Calculated properties

formula	symmetry	theory	result
K2PbThTe4	P2/m	r2SCAN+rVV10	electron occupation of the 5f subshell per thorium atom 0.6; Th 5f-band center vs. VBM (occupied states) -1.00 eV; electron occupation of the 5s subshell per tellurium atom 1.7; Te 5s-band center vs. VBM (occupied states) -10.06 eV; electron occupation of the 5p subshell per tellurium atom 4.7; Te 5p-band center vs. VBM (occupied states) -1.54 eV
BaYF5	P-1	DFT (r2SCAN)	electron occupation of the 5p subshell per barium atom 5.9; Ba 5p-band center vs. VBM (occupied states) -8.55 eV; electron occupation of the 4d subshell per yttrium atom 0.9; Y 4d-band center vs. VBM (occupied states) -2.25 eV; electron occupation of the 2p subshell per fluorine atom 5.7; F 2p-band center vs. VBM (occupied states) -1.44 eV
Zr4CoPdAs2	Pm	DFT (r2SCAN)	electron occupation of the 4d subshell per zirconium atom 3.1; barycentre of the filled part of the Zr 4d band referenced to the Fermi energy -2.14 eV; electron occupation of the 3d subshell per cobalt atom 7.8; barycentre of the filled part of the Co 3d band referenced to the Fermi energy -2.10 eV; electron occupation of the 4d subshell per palladium atom 9.1; barycentre of the filled part of the Pd 4d band referenced to the Fermi energy -4.03 eV
NbIrCuGa	F-43m	DFT (r2SCAN)	electron occupation of the 4d subshell per niobium atom 4.3; Nb 4d-band center vs. VBM (occupied states) -2.99 eV; electron occupation of the 5d subshell per iridium atom 7.9; Ir 5d-band center vs. VBM (occupied states) -3.38 eV; electron occupation of the 3d subshell per copper atom 9.7; Cu 3d-band center vs. VBM (occupied states) -3.13 eV
MnCuAu	I4mm	DFT (r2SCAN)	electron occupation of the 3d subshell per manganese atom 5.6; barycentre of the filled part of the Mn 3d band referenced to the Fermi energy -3.03 eV; electron occupation of the 3d subshell per copper atom 9.8; barycentre of the filled part of the Cu 3d band referenced to the Fermi energy -2.85 eV; electron occupation of the 5d subshell per gold atom 9.7; barycentre of the filled part of the Au 5d band referenced to the Fermi energy -5.09 eV
LuO(IO3)	Pca2_1	r2SCAN+rVV10	electron occupation of the 2p subshell per oxygen atom 4.9; O 2p-band center vs. VBM (occupied states) -2.86 eV
RhIrAsO6	P-31c	DFT (r2SCAN)	electron occupation of the 4d subshell per rhodium atom 7.3; barycentre of the filled part of the Rh 4d band referenced to the Fermi energy -2.68 eV; electron occupation of the 5d subshell per iridium atom 6.7; barycentre of the filled part of the Ir 5d band referenced to the Fermi energy -3.49 eV; electron occupation of the 4s subshell per arsenic atom 0.7; barycentre of the filled part of the As 4s band referenced to the Fermi energy -10.50 eV
Ta2Co	I4/mcm	DFT (r2SCAN)	electron occupation of the 5d subshell per tantalum atom 4.0; barycentre of the filled part of the Ta 5d band referenced to the Fermi energy -2.26 eV; electron occupation of the 3d subshell per cobalt atom 7.8; barycentre of the filled part of the Co 3d band referenced to the Fermi energy -2.19 eV
SrCaZnIn	F-43m	DFT (r2SCAN)	electron occupation of the 3d subshell per zinc atom 10; barycentre of the filled part of the Zn 3d band referenced to the Fermi energy -7.12 eV; electron occupation of the 5s subshell per indium atom 1.6; barycentre of the filled part of the In 5s band referenced to the Fermi energy -5.15 eV; electron occupation of the 5p subshell per indium atom 3.5; barycentre of the filled part of the In 5p band referenced to the Fermi energy -1.04 eV
Ca3BiN	P6_3/mmc	r2SCAN+rVV10	electron occupation of the 6s subshell per bismuth atom 1.8; Bi 6s-band center vs. VBM (occupied states) -10.42 eV; electron occupation of the 6p subshell per bismuth atom 4.9; Bi 6p-band center vs. VBM (occupied states) -1.89 eV; electron occupation of the 2p subshell per nitrogen atom 4.9; N 2p-band center vs. VBM (occupied states) -1.96 eV
Ca2Pd4GaGe3	P-4m2	DFT (r2SCAN)	electron occupation of the 4s subshell per germanium atom 1.5; barycentre of the filled part of the Ge 4s band referenced to the Fermi energy -8.90 eV; electron occupation of the 4p subshell per germanium atom 3.1; barycentre of the filled part of the Ge 4p band referenced to the Fermi energy -3.20 eV
Ag3Se2	C2/m	DFT (r2SCAN)	electron occupation of the 4d subshell per silver atom 9.8; barycentre of the filled part of the Ag 4d band referenced to the Fermi energy -4.08 eV; electron occupation of the 4p subshell per selenium atom 4.8; barycentre of the filled part of the Se 4p band referenced to the Fermi energy -2.93 eV